Calculated properties

crystal & system & functional & remark & energy change from the stoichiometric interface (relative to O2 and N2 at 0 K, uncorrected) [eV per O replaced] \\
\hline
a shorted capacitor of polar (Pca21) Hf0.5Zr0.5O2 (001) between O-ended RuO2(100) electrodes & 8 cation planes thick, ordered alloy, rutile RuO2 strained to fit the film, abrupt single-domain model, polarization counted from cubic fluorite, with 1/2 O removed and 1/2 N added for each outermost cation at its top interface, polarized toward the top interface & PBEsol with a finer k-mesh on r2SCAN+rVV10 geometries & not checked against measurements; an electrode reconstructed; an energy is sensitive to spin; the film became distorted at an interface; the reference film became distorted at an interface; includes any change in the interface's reconstruction & 2.93 \\